DFT results

rhombohedral LaAlO3 (space group R-3c), N on O's site next to a vacancy of Al, in its lowest form at each charge by r²SCAN (remark: rough, as the host's stress is far from linear; not checked against measurements) -> pressure coefficient of the energy separation from the VBM up to the (+2/+1) level -10 meV/GPa, d[EC − ε(+2/+1)]/dP 4 meV/GPa